DFT results

When a neutral zirconium self-interstitial in Hf2 S4 Se2 Zr1 (P-3m1, No. 164) (36-atom cell, from the pure elements) is calculated with HSE06+D3(BJ) (remark: doubtful: it includes the strain energy of another functional's geometry), the formation energy is -1.8 eV.
We ran HSE06 on a (100) slab of As2 Ca1 Y2 (P4/mbm, No. 127) (11.6 Å film) and found that its theoretical band gap is 0.0 eV.
We ran PBEsol on a (10-10) slab of Ca1 O2 Zn1 (P3_121, No. 152) (11.0 Å film) and found that its electron affinity is 2.5 eV.
We ran HSE06 on a (11-20) slab of F6 Hf1 Rb2 (P-3m1, No. 164) (6.1 Å film) and found that its ionization energy is 9.6 eV.